Simulation summary

Pca2_1 Hf0.5Zr0.5O2 (011) slab in vacuum (8 cation layers), unpassivated surfaces, lateral cell optimized, polar direction c, Hf and Zr ordered in alternate layers, areas and face polarities refer to the film as cut
functional: r2SCAN+rVV10
remark: not checked against measurements; the film left that phase as it relaxed, and what it became depends on the search
mean bond length of O bound to 3 cations (at the polarization's positive face): 2.13 Å
mean Bader charge of O bound to 3 cations (at the polarization's positive face): -1.31 e

bare Ru(0001), reaction [C5H6O2]H* + MoO2Cl2 → [C5H6O2]MoOCl2(OH)* at a full inhibitor layer of acetylacetone (enol) (bound by Hacac → C5H7O2* + ½ H2; 2.5 per nm²), 1.57 nm² cell, gas at 10 Pa
functional: transition-state theory on optB88-vdW//r2SCAN+rVV10
remark: not checked against measurements; the product can fall back, so it assumes a further step that takes 1 s; with estimated vibrations
log10 of the net rate per site in s⁻¹, ignoring competing reactions (250 °C): 4.2
log10 of the net rate per site in s⁻¹, ignoring competing reactions (400 °C): 1.6
log10 of the net rate per site in s⁻¹, ignoring competing reactions (550 °C): -1.1

interstitial N2 molecule in 1:4:1 amorphous In-Ga-Zn oxide (ratio In:Ga:Zn), void-adjacent site where it sits as molecular N2 in charge state 0, neither N bonded to a metal, E_F at the CBM, relative to N2 gas
functional: HSE
remark: a learned potential made the glass; not checked against measurements; without dispersion; one site in one model
formation energy (charge 0): 1.93 eV

gas-phase reaction MoF5 → MoF4 + F
functional: PBE0-D3(BJ)
Mo-F distance to the leaving ligand in the reactant: 1.863 Å
total Wiberg-Mayer bond order to the leaving ligand: 0.75
relaxed force constant of the bond that breaks: 431 N/m
Bader charge on the leaving ligand in the reactant: -0.62 e
electronic dissociation energy to unrelaxed fragments: 439 kJ/mol

Al2O3 (amorphous, 7.2 surface OH per nm²), surface O atom (bonded to 3 Al; accepting an H bond from O; 2.9 Å below the adsorbate-free surface's top heavy atom) beside intact adsorbed InMe3, surface coverage 0.90 nm⁻²
functional: r2SCAN+rVV10
remark: one small patch, and a learned potential made the glass; the surface is metastable, as it has a lower form; at best metastable, as a reacted form is lower; a bond of the surface opens
shortest bond length O-Al: 1.80 Å
longest bond length O-Al: 1.94 Å
hydrogen-bond length from H to its acceptor (accepted from O): 1.59 Å

Nb (single atom) / free-standing pristine 1L 1H-WSe2
functional: rev-vdW-DF2 on r2SCAN+rVV10 geometries
remark: not checked against measurements; a trap on the path costs more to leave; assumes that the spin changes freely
barrier to pass through the sheet from where it lands: 0.52 eV

low-cristobalite SiO2 (101) facet terminated by single silanols at 4.9/nm², C atom (bonded to 3 H and Al; one of 2 alike) of intact adsorbed AlMe2F, surface coverage 0.61 nm⁻²
functional: r2SCAN+rVV10
shortest bond length C-H: 1.09 Å
longest bond length C-H: 1.10 Å
bond length C-Al: 1.95 Å
height above the adsorbate-free surface's top heavy atom: 1.5 Å

clean Mo(110), C atom (in C5H5; bonded to H and 2 C, and to Mo of the surface) of the adsorbed product of the step RuCp2 → Ru(C5H5)* + C5H5*, surface coverage 0.89 nm⁻²
functional: r2SCAN ΔSCF on r2SCAN+rVV10 geometries
remark: not checked against measurements; the product may have lower forms
core-level C 1s binding-energy shift (relative to C bonded to H, 2 C and Ru in gaseous RuCp2, after adding the adsorbate-free surface's work function): -1.40 eV
initial-state part of the C 1s shift (relative to C bonded to H, 2 C and Ru in gaseous RuCp2, after adding the adsorbate-free surface's work function): 1.25 eV
final-state (screening) part of the C 1s shift (relative to C bonded to H, 2 C and Ru in gaseous RuCp2, after adding the adsorbate-free surface's work function): -2.65 eV

BN (F-43m), F on N's site, charge +2, no free-carrier scattering
functional: r2SCAN + T-matrix and Boltzmann transport
remark: this method missed its lab check on dopants that give free carriers; the defect's scattering is probably a little low
lattice thermal conductivity at 300 K (1e17 defects/cm³): 813 W/(m K)
lattice thermal conductivity at 300 K (1e18 defects/cm³): 799 W/(m K)
lattice thermal conductivity at 300 K (1e19 defects/cm³): 714 W/(m K)
lattice thermal conductivity at 300 K (1e20 defects/cm³): 426 W/(m K)
lattice thermal conductivity at 300 K (1e21 defects/cm³): 152 W/(m K)

gas-phase reaction SiH3(NEt2) → SiH3 + NEt2
functional: a collision-limit estimate on PBE0-D3(BJ)
remark: not checked against measurements
log10 of an upper bound on the high-pressure rate constant in s⁻¹ (200 °C): -19.7
log10 of an upper bound on the high-pressure rate constant in s⁻¹ (300 °C): -13.1
log10 of an upper bound on the high-pressure rate constant in s⁻¹ (400 °C): -8.4

amorphous InGaZnO4, O atom (bonded to 1 In and 3 Zn; 2.66 Å from the defect) at an O vacancy holding one H (charge +1; as H on metal; the missing O was bonded to 1 In and 3 Zn; nearest metals Zn at 1.9 Å, Zn at 2.0 Å, In at 2.0 Å, Zn at 2.8 Å and Zn at 3.3 Å)
functional: r²SCAN
remark: such values missed their lab check; a learned potential made the glass; includes a lasting rearrangement of the glass
quadrupole coupling C_Q of ¹⁷O: 3.69 MHz
field-gradient asymmetry η: 0.46

polar orthorhombic (Pca21) Hf0.5Zr0.5O2 with Ge on 3.12% of the cation sites and uncompensated vacancies on 3.12% of the O sites, stress-free, one quasi-random Zr16Hf15GeO62 cell, uniform polarization reversal with oxygen crossing the cation planes, through Pbcm
functional: r²SCAN
remark: the same calculation in r2SCAN+rVV10 missed its lab check; real films switch at far lower fields
intrinsic coercive field from the path's steepest slope (forward): 14.3 MV/cm
intrinsic coercive field from the path's steepest slope (backward): 14.5 MV/cm

cadmium(II) telluride (No. 216), under uniaxial tension along [110], all other stress components relaxed
functional: GGA-PBEsol
remark: not checked against measurements
engineering tensile strain at the peak stress: 20 %

gas-phase reaction Pb(OtBu)2 → Pb(OH)(OtBu) + Me2C=CH2
functional: PBE0-D3(BJ)
remark: not checked against measurements
activation enthalpy at 298 K (one step): 234.1 kJ/mol
activation entropy at 298 K and 1 bar (one step): 8 J/(mol K)

Y-substituted wurtzite GaN (33.3% cation-site substitution), (0001) film, ε_xx = ε_yy = -3%, single SQS cell (Ga32Y16N48)
functional: r2SCAN+rVV10
remark: this method missed its lab check
optical permittivity perpendicular to c: 5.98
optical permittivity along c: 6.09

dimethylaminosilane on a clean tungsten (110) surface, molecular adsorption, coverage 0.88 nm⁻²
functional: r2SCAN+rVV10
net Bader charge on the adsorbate: -0.65 e
work function change on adsorption: -0.77 eV

3C-carborundum (No. 216), Au replacing Si (AuSi), neutral charge state, spin moment 3 μ_B, defect density 1×10²⁰ cm⁻³
functional: HSE06 (partly with r2SCAN force constants) + T-matrix and Boltzmann transport
remark: the same calculation in r2SCAN missed its lab check; leaves out scattering by the defect's spin or reorientation; from a small supercell, whose images affect the defect strongly
reduction of the lattice thermal conductivity at 300 K: 67 %
added thermal resistivity at 300 K: 3.8 m K/kW

one Xe atom on free-standing monolayer h-BN with a ten-atom hole (two fused rings) whose 8 rim atoms each carry one H, the relaxed defect's two sides differ, and one is called the upper, in its physisorption well on the way out below
functional: r2SCAN+rVV10
net spin moment: 0.00 μB

gas-phase dissociative electron attachment e⁻ + BeMe2 → BeMe + CH3⁻
functional: r2SCAN-D4//ωB97X-D3(BJ)
remark: not checked against measurements
thermochemical threshold energy at 0 K: 3.81 eV

Cl-terminated Ge(100)-(2×1), one Cl per dimer atom, etch step (*Ge)2(*GeCl)GeCl + HCl(g) → (*Ge)(*GeCl)GeCl2 + *GeH (HCl breaking the Ge-Ge back bond), surface area of 1.28 nm² per cell
functional: transition-state theory on r2SCAN+rVV10
remark: this method missed its lab check on barriers
log10 of the rate of crossing the barrier in s⁻¹ (from the gas at 1 Torr, per free site, 25 °C): -20.4
log10 of the rate of crossing the barrier in s⁻¹ (from the gas at 1 Torr, per free site, 250 °C): -10.5
log10 of the rate of crossing the barrier in s⁻¹ (from the gas at 1 Torr, per free site, 600 °C): -5.0
log10 of the rate constant of crossing the barrier in s⁻¹ (from the adsorbed state, 25 °C): -14.4
log10 of the rate constant of crossing the barrier in s⁻¹ (from the adsorbed state, 250 °C): -3.6

wurtzite gallium(III) nitride (No. 186), N-site vacancy (VN), charge +1, atom: N with 4 Ga at 1.92 to 1.98 Å, 3.2 Å from the defect
functional: r²SCAN
remark: the vacancy's electrons may be shared out unevenly
Bader charge of N (ground state): -1.60 e
change in the Bader charge of N (from the perfect crystal): 0.01 e

a-TiO2 with an OH site density of 4.1 sites/nm², reaction SiMe3(NMe2) → SiMe3* + NMe2* (SiMe3(NMe2) = (dimethylamino)trimethylsilane), 1.46 nm² supercell, gas pressure 10 Pa
functional: transition-state theory on ωB97M-V//r2SCAN+rVV10
remark: r2SCAN+rVV10 missed its lab check on sticking probabilities; one patch of a glass that a learned potential made; the product can fall back, so it assumes a further step that takes 1 s; with estimated vibrations
log10 of the net rate per site in s⁻¹, ignoring competing reactions (150 °C): -1.5
log10 of the net rate per site in s⁻¹, ignoring competing reactions (250 °C): -3.9
log10 of the net rate per site in s⁻¹, ignoring competing reactions (350 °C): -5.7
log10 of the net rate per site in s⁻¹, ignoring competing reactions (450 °C): -6.9

rutile TiO2 supercell (8 formula units) with 1 Y and 1 P substituting for Ti atoms, stress-free P1 phase, most stable arrangement tested, ideal rutile frame with a ≤ b, single-domain state at fixed strain and 0 K
functional: DFT-LDA
remark: the same calculation in r2SCAN+rVV10 missed its lab check; the cell is polar, so this may be a frozen ferroelectric's response; undoped rutile TiO2 comes out much too soft
lowest principal static permittivity: 36.1
middle principal static permittivity: 42.2
highest principal static permittivity: 52.9

aqueous cleavage of the B-N bond of B(NH2)(OH)-NHB(NH2)2 (a cluster model of boron nitride) by F⁻, 3 additional explicit H₂O, etchant at 1 mol L⁻¹, associative reaction path
functional: ωB97M-V/C-PCM//B3LYP-D4
remark: this method missed its lab check
Gibbs energy of the product complex relative to the separated reactants (25 °C): 34.6 kJ/mol

amorphous phase of In-Ga-Zn-O with 5:1:3 cation stoichiometry, Ga atom (bonded to 5 O; 2.71 Å from the defect) at interstitial H (charge -1; as a hydroxyl; nearest metals In at 2.4 Å, In at 2.6 Å, In at 2.6 Å, Ga at 2.7 Å and In at 3.0 Å)
functional: r²SCAN
remark: such values missed their lab check; a learned potential made the glass; the structure isn't a minimum in HSE06; it may ionize in a larger cell; metals trap two of the electrons, and in HSE06 such forms are almost never as stable as charge +1
quadrupole coupling C_Q of ⁷¹Ga: -19.8 MHz
field-gradient asymmetry η: 0.56

HI adsorbed on Si(111), with one H on each top Si atom, coverage 0.87 per nm², intact
functional: r2SCAN+rVV10
deformation energy of the surface: 0.00 eV
deformation energy of the adsorbate: 0.00 eV
interaction energy of the deformed adsorbate and surface: -0.13 eV
nonlocal dispersion term of the adsorption energy: -0.10 eV
zero-point energy change on adsorption: 0.02 eV
highest harmonic wavenumber of the adsorbate: 2241 cm-1

Mg substituting for Zr at the 180° domain wall on (010) in ferroelectric orthorhombic (Pca2_1) ZrO2, opposite tetragonal-mode signs in the two domains, no polar-layer offset (locally Pbca), q = -2, defect at nonpolar parent coordinates (0, 0, 0), 54 Å² of DW per defect, DW motion with O crossing the cation plane
functional: LDA on r2SCAN+rVV10 geometries
remark: not checked against measurements; uncorrected for its images' field, which can attract the wall
barrier for the wall to step through the defect (easier direction): 0.738 eV
barrier for the wall to step through the defect (harder direction): 0.789 eV
highest overall climb for the wall to pass the defect (easier direction): 0.770 eV
highest overall climb for the wall to pass the defect (harder direction): 0.799 eV

S_Zr point defect in suspended monolayer 1T-ZrS2
functional: dielectric-dependent range-separated hybrid r2SCAN
most stable charge with Fermi level in mid gap: 0.00 e
highest stable charge: 2 e
lowest stable charge: -2 e

polar orthorhombic (Pca21) HfO2 with Er on 12.5% of the cation sites and compensating vacancies on 3.12% of the O sites, zero external stress, one Hf28Er4O62 SQS supercell, one domain, index 1 for the long axis and 3 for the polar axis, pointing along P relative to fluorite
functional: HSE
remark: not checked against measurements
elastic constant C11: 330 GPa
elastic constant C22: 390 GPa
elastic constant C33: 394 GPa
elastic constant C23: 130 GPa
elastic constant C13: 103 GPa
elastic constant C12: 136 GPa

HfO2/SiO2 on Si(001) (model 2), mean line of the regular O atoms inside the amorphous HfO2 in a stack
functional: PBEsol on HSE06 geometries
remark: one small model of the interface
standard deviation over atoms of the initial-state O 1s shift: 0.25 eV

zinc-blende aluminium arsenide (No. 216), C replacing As (CAs)
functional: HSE
remark: not checked against measurements
highest stable charge: 0.00 e
lowest stable charge: -1 e

reaction CH4N5⁺(aq) ⇌ CH3N5(aq) + H⁺(aq), ligand, in any protonation state: 5-aminotetrazolate
functional: LC-ωPBE-D3(BJ)/SMD//B3LYP-D4 with no outer waters and a literature proton hydration energy
remark: the same calculation in ωB97M-V/SMD missed its lab check; the method's mean absolute error on like measurements is 3.8 log units
pKa at 25 °C: 0.2